Formula  System  Theory  Remark  Surface stress f along the 5.06 Å cell axis (f > 0 for tension) [N/m]  in-plane surface stress normal to the 5.06 Å lattice vector (positive = tensile) [N/m]  Absolute in-plane shear surface stress parallel to the 5.06 Å cell edge [N/m]
isolated slab with 6 metal-atom layers built from bulk ferroelectric Pca21 ZrO2 in the (001) orientation  polar along c, added OH⁻/H⁺ ion pairs at 1 per 27 Å² cell, anion on the positive face and cation on the negative  r2SCAN+rVV10  not checked against measurements  1.96  -0.38  2.36
a free-standing (110) film of 8 cation layers cut from polar orthorhombic (Pca21) Hf0.5Zr0.5O2  polar axis c, Hf and Zr in alternate planes, with 1 × (O replaced by 2 F) on each face per 37 Å² cell  r2SCAN+rVV10  not checked against measurements  -1.45  1.20  0.01